Calculated properties

formula  case  theory  remark  change in transition-state energy from the clean surface, with both energies relative to the gas [eV]
the reaction NH3* → NH2* + H* on Ru(10-15) precovered with 1.2 dmbd per nm²  1.69 nm² cell, dmbd: 2,3-dimethylbutadiene  RPBE//rev-vdW-DF2  the clean surface's cell may differ in width  0.06
*HCHO → *HCO + *H on Mo(110) predosed with fluorine to 10.7 atoms nm⁻²  1.12 nm² surface supercell  r2SCAN+rVV10//rev-vdW-DF2  the same calculation in rev-vdW-DF2 missed its lab check on clean surfaces' barriers; the layer has a lower arrangement that the search missed; the layer rearranges into a higher form than its reference, and a lower one may exist  0.40
N₂O* → N₂* + O* on Rh(111) at a MeCp precoverage of 1.9 nm⁻²  1.57 nm² surface supercell  RPBE//rev-vdW-DF2  the clean surface's cell may differ in width; the top lies below the separated reactants or products  -0.28
reaction Mo(CO)₆* → Mo(CO)₅* + CO* on Si-terminated tetragonal MoSi₂(112) precovered with 3.6 N(CH₃)₂ per nm²  1.65 nm² surface supercell  rev-vdW-DF2  this method missed its lab check on clean surfaces' barriers; it binds differently on the clean surface  1.05
the reaction SiH3CH3* → CH3* + SiH3* on Co/Si-terminated CoSi(100) precovered with 1.9 (Cp) per nm²  1.56 nm² cell  r2SCAN+rVV10//rev-vdW-DF2  the same calculation in rev-vdW-DF2 missed its lab check on clean surfaces' barriers; the clean surface was searched harder than the layer; the slab's lower magnetic state isn't used; the clean surface's cell may differ in width; the clean surface's value is doubtful  0.18
reaction Ir(EtCp)(chd)* → Ir(cyclo[C(CHCH3)CHCHCHCH])(chd)* + H* on Ir(111) precovered with 3.7 NH per nm²  1.61 nm² cell, chd: 1,3-cyclohexadiene  optB88-vdW//rev-vdW-DF2  the same calculation in rev-vdW-DF2 missed its lab check on clean surfaces' barriers; the layer has a lower arrangement that the search missed; the search may have missed a lower arrangement of the layer; it binds differently on the clean surface  0.86
reaction AlCl₃* → AlCl₂* + Cl* on Al/Ni-terminated NiAl(110) precovered with 3.0 (EtCp) per nm²  1.64 nm² surface supercell  rev-vdW-DF2  this method missed its lab check on clean surfaces' barriers; it binds differently on the clean surface; the clean surface's cell may differ in width  0.44
elementary step SiH₃CH₃* → CH₃* + SiH₃* on the Si-terminated C54-TiSi₂(111) slab bearing 5.9 I per nm²  1.36 nm² surface supercell  r2SCAN+rVV10//rev-vdW-DF2  the same calculation in rev-vdW-DF2 missed its lab check on clean surfaces' barriers; the layer has a lower arrangement that the search missed; DFT didn't follow the whole path; it binds differently on the clean surface  1.01